Computed values

Formula, Symmetry, Case, Theory, Remark, Result
intermetallic Pd₂Al₃, P3̄m1, "freestanding 0.42 nm thick membrane with (112̄0) surface orientation, made, 2-layer slab", DFT (r2SCAN), not checked against measurements, energy per atom relative to the bulk crystal at 0 K 0.701 eV per atom; excess energy normalized by the nominal surface area at 0 K 1.49 J/m2
insertion reaction SiH₂Cl₂ + SiHCl → SiH₂ClSiHCl₂ in the gas phase, -, -, r2SCAN-D4//ωB97X-D3(BJ), the same calculation in ωB97M-V missed its lab check on activation energies, singlet TS enthalpy relative to isolated reactants (T = 298 K) -27.1 kJ/mol